Simulation summary

Calculations on one He atom in InGaZnO4 (amorphous) (bottleneck of one cell, ring = 2 Ga + 2 Zn + 4 O, d(bottleneck center–nearest atom) = 1.26 Å in the unperturbed host, guest–host d_min = 2.07 Å for He···O) with PBE0-D3(BJ) on r2SCAN+rVV10 geometries (remark: not checked against measurements; a learned potential made the glass; bonds of the glass change; the energy may include a settling of the glass) yield a gas permeation barrier, taken as the maximum insertion energy along the easiest path through the glass with respect to the free gas of 1.73 eV and a bottleneck energy of the easiest diffusion path through the glass, relative to the most stable site of 1.51 eV.
With r2SCAN+rVV10, we obtain for one triplet O2 molecule in phosphosilicate glass (PSG) with P:Si = 1:8 (Si32P4O74 model) (remark: not checked against measurements; the glass is a bond-switching model; the search can miss sites where the gas takes an electron or reacts) a median permeation barrier over 5 cells (highest point on the lowest-barrier path through the glass, relative to the free gas) of 0.54 eV, a zero-point-corrected permeation barrier (maximum along the most favorable pathway through the glass, referenced to the isolated gas-phase species, median of 5 simulation cells) of 0.59 eV, a migration barrier from the lowest-energy site to the highest saddle point on the most favorable path through the glass, median across 5 simulation cells of 0.83 eV and a zero-point-corrected migration barrier (maximum along the most favorable pathway through the glass, referenced to the deepest site, median of 5 simulation cells) of 0.86 eV.
With r2SCAN+rVV10, we obtain for one H2 molecule in methylated silica glass (SiCOH) with three Si atoms for every two methyl groups (simulation cell Si27C18O45H54) (bottleneck geometry for a single cell: centre to nearest atom of the empty glass 2.01 Å, shortest guest–glass separation H···H 2.38 Å) (remark: not checked against measurements; the glass is a bond-switching model; the top is approximate, as no saddle converged) a gas permeation barrier, taken as the maximum insertion energy along the easiest path through the glass with respect to the free gas of 0.01 eV, a bottleneck energy of the easiest diffusion path through the glass, relative to the most stable site of 0.09 eV and a change in the permeation barrier due to zero-point motion of 0.06 eV.
With r2SCAN on r2SCAN+rVV10 geometries, we obtain for one Ar atom in HfSiO4 (amorphous) (bottleneck of one cell, ring = 3 Hf + 4 Si + 7 O, d(bottleneck center–nearest atom) = 1.53 Å in the unperturbed host, guest–host d_min = 2.58 Å for Ar···O) (remark: not checked against measurements; a learned potential made the glass) a gas permeation barrier, taken as the maximum insertion energy along the easiest path through the glass with respect to the free gas of 2.45 eV and a bottleneck energy of the easiest diffusion path through the glass, relative to the most stable site of 2.44 eV.
Calculations on one CO2 molecule in amorphous SiO2 (densified) (bottleneck geometry for a single cell: centre to nearest atom of the empty glass 2.11 Å, ring composition 8 Si and 8 O, shortest guest–glass separation C···O 2.43 Å) with rev-vdW-DF2 on r2SCAN+rVV10 geometries (remark: not checked against measurements; the glass is a bond-switching model; a lower path may be missing) yield a gas permeation barrier, taken as the maximum insertion energy along the easiest path through the glass with respect to the free gas of 2.39 eV and a bottleneck energy of the easiest diffusion path through the glass, relative to the most stable site of 2.43 eV.
With rev-vdW-DF2 on r2SCAN+rVV10 geometries, we obtain for one H2 molecule in Si4O5N2 (amorphous) (bottleneck of one cell, ring = 7 Si + 3 N + 4 O, d(bottleneck center–nearest atom) = 2.22 Å in the unperturbed host, guest–host d_min = 2.25 Å for H···O) (remark: not checked against measurements; a learned potential made the glass) a gas permeation barrier, taken as the maximum insertion energy along the easiest path through the glass with respect to the free gas of 0.30 eV and a bottleneck energy of the easiest diffusion path through the glass, relative to the most stable site of 0.42 eV.
Calculations on one triplet O2 molecule in hydrogenated a-SiCN containing 39 atom % H (Si36N22C28H54 supercell) (at one supercell's bottleneck, with a closest O–H contact of 2.30 Å and its centre 1.9 Å from the nearest atom of the empty host) with r2SCAN+rVV10 (remark: not checked against measurements; the glass is a bond-switching model; the search can miss sites where the gas takes an electron or reacts) yield a gas permeation barrier, taken as the maximum insertion energy along the easiest path through the glass with respect to the free gas of 0.02 eV, a bottleneck energy of the easiest diffusion path through the glass, relative to the most stable site of 0.27 eV and a change in the permeation barrier due to zero-point motion of 0.03 eV.
With rev-vdW-DF2 on r2SCAN+rVV10 geometries, we obtain for one HCl molecule in amorphous Si28B6P4O75 (BPSG, 3 B : 2 P : 14 Si) (remark: not checked against measurements; the glass is a bond-switching model; for the intact gas, which may also react with the glass; in some cells the gas reacts beyond the saddle, or the top is approximate, as no saddle converged) a median permeation barrier over 5 cells (highest point on the lowest-barrier path through the glass, relative to the free gas) of 0.99 eV and a migration barrier from the lowest-energy site to the highest saddle point on the most favorable path through the glass, median across 5 simulation cells of 1.46 eV.
Calculations on one CH4 molecule in OH-containing amorphous SiO2 (OH/Si molar ratio 1/6, cell composition Si36O75H6) with PBE0-D3(BJ) on r2SCAN+rVV10 geometries (remark: not checked against measurements; the glass is a bond-switching model; in some cells counted from a lower form of the glass, or a lower path may be missing) yield a median permeation barrier over 5 cells (highest point on the lowest-barrier path through the glass, relative to the free gas) of 0.90 eV and a migration barrier from the lowest-energy site to the highest saddle point on the most favorable path through the glass, median across 5 simulation cells of 1.16 eV.
With PBE0-D3(BJ) on r2SCAN+rVV10 geometries, we obtain for one Kr atom in hydrogenated a-SiCN containing 21 atom % H (Si46N32C26H28 supercell) (at the bottleneck in one glass model, encircled by 8 Si, 4 C and 4 N atoms, centred 1.57 Å from the closest atom of the undistorted host, tightest contact 2.20 Å from guest Kr to host H) (remark: not checked against measurements; the glass is a bond-switching model) a gas permeation barrier, taken as the maximum insertion energy along the easiest path through the glass with respect to the free gas of 2.39 eV and a bottleneck energy of the easiest diffusion path through the glass, relative to the most stable site of 2.74 eV.
With PBE0-D3(BJ) on r2SCAN+rVV10 geometries, we obtain for one Ar atom in TiO2 (amorphous) (bottleneck geometry for a single cell: centre to nearest atom of the empty glass 1.62 Å, ring composition 5 Ti and 5 O, shortest guest–glass separation Ar···O 2.44 Å) (remark: not checked against measurements; a learned potential made the glass; bonds of the glass change) a gas permeation barrier, taken as the maximum insertion energy along the easiest path through the glass with respect to the free gas of 3.77 eV and a bottleneck energy of the easiest diffusion path through the glass, relative to the most stable site of 3.35 eV.
Calculations on one N2 molecule in HfO2 (amorphous) (bottleneck geometry for a single cell: centre to nearest atom of the empty glass 1.69 Å, ring composition 5 Hf and 5 O, shortest guest–glass separation N···O 2.11 Å) with r2SCAN on r2SCAN+rVV10 geometries (remark: not checked against measurements; a learned potential made the glass; bonds of the glass change; for the intact gas, which may also react with the glass; a lower path may be missing) yield a gas permeation barrier, taken as the maximum insertion energy along the easiest path through the glass with respect to the free gas of 5.16 eV and a bottleneck energy of the easiest diffusion path through the glass, relative to the most stable site of 2.91 eV.
With PBE0-D3(BJ) on r2SCAN+rVV10 geometries, we obtain for one H2 molecule in OSG network (SiCOH) of composition Si22C22O33H66 with as many CH3 groups as silicon atoms (bottleneck geometry for a single cell: centre to nearest atom of the empty glass 1.28 Å, shortest guest–glass separation H···H 2.20 Å) (remark: not checked against measurements; the glass is a bond-switching model) a gas permeation barrier, taken as the maximum insertion energy along the easiest path through the glass with respect to the free gas of 0.17 eV and a bottleneck energy of the easiest diffusion path through the glass, relative to the most stable site of 0.29 eV.
Calculations on one NO molecule in C96H54 model of a-C:H at 36 at% H (at one supercell's bottleneck, with a closest N–H contact of 1.81 Å and its centre 1.7 Å from the nearest atom of the empty host) with r2SCAN+rVV10 (remark: not checked against measurements; the glass is a bond-switching model; the search can miss sites where the gas takes an electron or reacts) yield a gas permeation barrier, taken as the maximum insertion energy along the easiest path through the glass with respect to the free gas of 0.73 eV, a bottleneck energy of the easiest diffusion path through the glass, relative to the most stable site of 1.20 eV and a change in the permeation barrier due to zero-point motion of 0.05 eV.
Calculations on one CO molecule in organosilicate glass (SiCOH) with one methyl group to three Si (modelled as Si30C10O55H30) with PBE0-D3(BJ) on r2SCAN+rVV10 geometries (remark: not checked against measurements; the glass is a bond-switching model; in some cells the gas only turns or shifts at the saddle, or the top is approximate, as no saddle converged, or a lower path may be missing) yield a median permeation barrier over 5 cells (highest point on the lowest-barrier path through the glass, relative to the free gas) of 0.45 eV.
With r2SCAN on r2SCAN+rVV10 geometries, we obtain for one Ne atom in amorphous SiOCN with 11% H (modelled as Si40O40N18C10H14) (at one cell's bottleneck, in a ring of 7 Si, 2 N and 5 O atoms, centred 1.73 Å from the nearest atom of the undisturbed glass, closest contact Ne to O 2.31 Å) (remark: not checked against measurements; the glass is a bond-switching model) a gas permeation barrier, taken as the maximum insertion energy along the easiest path through the glass with respect to the free gas of 1.13 eV and a bottleneck energy of the easiest diffusion path through the glass, relative to the most stable site of 1.18 eV.
With r2SCAN+rVV10, we obtain for one NO molecule in organosilicate glass (SiCOH) with CH2 as a quarter of its bridges (modelled as Si32C16O48H32) (remark: not checked against measurements; the glass is a bond-switching model; the search can miss sites where the gas takes an electron or reacts) a median permeation barrier over 5 cells (highest point on the lowest-barrier path through the glass, relative to the free gas) of 0.31 eV and a zero-point-corrected permeation barrier (maximum along the most favorable pathway through the glass, referenced to the isolated gas-phase species, median of 5 simulation cells) of 0.36 eV.
Calculations on one Ar atom in amorphous silicon oxycarbide with 9% C and no H (modelled as Si42C10O64) (at one cell's bottleneck, in a ring of 7 Si and 7 O atoms, centred 2.26 Å from the nearest atom of the undisturbed glass, closest contact Ar to O 2.60 Å) with r2SCAN on r2SCAN+rVV10 geometries (remark: not checked against measurements; the glass is a bond-switching model) yield a gas permeation barrier, taken as the maximum insertion energy along the easiest path through the glass with respect to the free gas of 1.28 eV and a bottleneck energy of the easiest diffusion path through the glass, relative to the most stable site of 1.36 eV.
Calculations on one H2 molecule in a-SiO_x with x = 1.5 (simulation cell: Si44O66) (bottleneck geometry for a single cell: centre to nearest atom of the empty glass 1.86 Å, ring composition 8 Si and 7 O, shortest guest–glass separation H···O 2.23 Å) with r2SCAN on r2SCAN+rVV10 geometries (remark: not checked against measurements; the glass is a bond-switching model) yield a gas permeation barrier, taken as the maximum insertion energy along the easiest path through the glass with respect to the free gas of 0.76 eV and a bottleneck energy of the easiest diffusion path through the glass, relative to the most stable site of 0.81 eV.
Calculations on one Ne atom in amorphous SiN:H network in which H makes up 20% of the atoms (Si44N62H26 cell) (at the bottleneck found in one amorphous cell, encircled by 6 Si and 6 N atoms, centered 1.18 Å from the closest unperturbed network atom, Ne and H making the closest contact at 1.85 Å) with r2SCAN+rVV10 (remark: not checked against measurements; the glass is a bond-switching model) yield a gas permeation barrier, taken as the maximum insertion energy along the easiest path through the glass with respect to the free gas of 1.86 eV, a bottleneck energy of the easiest diffusion path through the glass, relative to the most stable site of 2.02 eV and a change in the permeation barrier due to zero-point motion of 0.04 eV.
Calculations on one H2 molecule in amorphous ZrO2 (at one cell's bottleneck, centred 1.32 Å from the nearest atom of the undisturbed glass, closest contact H to O 1.65 Å) with r2SCAN on r2SCAN+rVV10 geometries (remark: not checked against measurements; a learned potential made the glass; bonds of the glass change; for the intact gas, which may also react with the glass; the gas reacts beyond the saddle; a lower path may be missing) yield a gas permeation barrier, taken as the maximum insertion energy along the easiest path through the glass with respect to the free gas of 2.40 eV and a bottleneck energy of the easiest diffusion path through the glass, relative to the most stable site of 2.18 eV.
Calculations on one triplet O2 molecule in hydrogenated amorphous silicon carbide (SiC:H) with 42% H (modelled as Si40C44H60) (at one cell's bottleneck, centred 1.3 Å from the nearest atom of the undisturbed glass, closest contact O to H 2.06 Å) with r2SCAN+rVV10 (remark: not checked against measurements; the glass is a bond-switching model; the search can miss sites where the gas takes an electron or reacts) yield a gas permeation barrier, taken as the maximum insertion energy along the easiest path through the glass with respect to the free gas of 0.75 eV, a bottleneck energy of the easiest diffusion path through the glass, relative to the most stable site of 1.01 eV and a change in the permeation barrier due to zero-point motion of 0.04 eV.
With r2SCAN+rVV10, we obtain for one H2 molecule in GeS2 (amorphous) (remark: not checked against measurements; a learned potential made the glass; in some cells the top is approximate, as no saddle converged, or one of the path's saddles is unconfirmed, so the barrier may be too low) a median permeation barrier over 5 cells (highest point on the lowest-barrier path through the glass, relative to the free gas) of 0.20 eV, a zero-point-corrected permeation barrier (maximum along the most favorable pathway through the glass, referenced to the isolated gas-phase species, median of 5 simulation cells) of 0.28 eV, a migration barrier from the lowest-energy site to the highest saddle point on the most favorable path through the glass, median across 5 simulation cells of 0.30 eV and a zero-point-corrected migration barrier (maximum along the most favorable pathway through the glass, referenced to the deepest site, median of 5 simulation cells) of 0.32 eV.
Calculations on one H2 molecule in Ta2O5 (amorphous) (bottleneck geometry for a single cell: centre to nearest atom of the empty glass 1.74 Å, ring composition 6 Ta and 6 O, shortest guest–glass separation H···O 2.11 Å) with r2SCAN on r2SCAN+rVV10 geometries (remark: not checked against measurements; a learned potential made the glass; bonds of the glass change) yield a gas permeation barrier, taken as the maximum insertion energy along the easiest path through the glass with respect to the free gas of 1.51 eV and a bottleneck energy of the easiest diffusion path through the glass, relative to the most stable site of 1.57 eV.
Calculations on one H2 molecule in FSG (SiOF) with 7 at.% F (modeled as Si36F8O68) (at the bottleneck found in one amorphous cell, encircled by 8 Si and 8 O atoms, centered 1.83 Å from the closest unperturbed network atom, H and F making the closest contact at 2.09 Å) with r2SCAN+rVV10 (remark: not checked against measurements; the glass is a bond-switching model) yield a gas permeation barrier, taken as the maximum insertion energy along the easiest path through the glass with respect to the free gas of 0.38 eV, a bottleneck energy of the easiest diffusion path through the glass, relative to the most stable site of 0.51 eV and a change in the permeation barrier due to zero-point motion of 0.10 eV.
Calculations on one H2 molecule in hydrogenated amorphous Si network (H12Si108) in which 10% of the atoms are H with r2SCAN on r2SCAN+rVV10 geometries (remark: not checked against measurements; a learned potential made the glass; for the intact gas, which may also react with the glass; in some cells the gas only turns or shifts at the saddle, or the barrier is only a lower bound for its path) yield a median permeation barrier over 5 cells (highest point on the lowest-barrier path through the glass, relative to the free gas) of 1.51 eV and a migration barrier from the lowest-energy site to the highest saddle point on the most favorable path through the glass, median across 5 simulation cells of 1.25 eV.